Simulation summary

With r2SCAN+rVV10, we obtain for bis(1-dimethylamino-2-propoxo)copper adsorbed on bare TiN(100) slab (1.78 nm² supercell) (remark: the adsorbed molecule has a nearly broken bond) a nearest-neighbour distance from the molecule's O to surface Ti of 1.96 Å, a nearest-neighbour distance from the molecule's Cu to surface N of 1.90 Å, a nearest-neighbour distance from the molecule's N to surface Ti of 2.45 Å, a maximum Cu-N bond elongation upon adsorption of 134 % and a net Bader charge of the adsorbed molecule of -0.70 e.